compound & space group & system & theory & result & measured \\
\hline
NiLi2Br5 & Cm, No. 8 & (010) biaxial strain, ε = +0.8% & HSE12 & calculated band gap 1.09 eV & - \\
Heusler InPd2Mn & - & (001) biaxial strain, ε = +2% & r2SCAN & volume 16.3 Å³/atom & - \\
Cr2NiScO6 & R3, No. 146 & under uniaxial strain of -3.6% in the [11-20] direction, other dimensions fixed & PBEsol & magnetic moment 0.30 μB/atom & - \\
MnTe2 & R-3m, No. 166 & - & HSE06 & largest spin moment on one atom 3.982 μB & MnTe2 (pyrite, Pa-3): ordered moment = 5 μB (for Mn) \\